Simulation summary

We ran MACE-MPA-0 (machine-learned potential) on orthorhombic Co4HfNbSi4 (space group Cmmm, No. 65) (under uniaxial strain of +0.8% in the [100] direction) and found that its atomic volume is 13 Å³/atom.
When tetragonal LuSc2InN4 (space group I4/mmm, No. 139) is calculated with r2SCAN meta-GGA, the atomic volume is 12 Å³/atom.
When tetragonal Ti2ZrNi (space group P4/mmm, No. 123) is calculated with rVV10, the atomic volume is 17 Å³/atom.
When trigonal Sr3CaTa2O9 (space group P-3m1, No. 164) is calculated with r2SCAN meta-GGA, the atomic volume is 14 Å³/atom.